Computed values

an O vacancy with added 2 F near the interface of monoclinic HfO2(001) on amorphous SiO2, 0.6 Å into the amorphous SiO2 from interface 1 / HISS (remark: one site in one model; the same calculation in HSE06 missed its lab check) / thermodynamic transition level ε(0/-2) referenced to the valence band maximum of monoclinic HfO2: 6.05 eV